DFT results

DFT (r2SCAN) run on SrHg2Al2 [I4/mmm] finished: average volume per atom = 23.4 Å³ per atom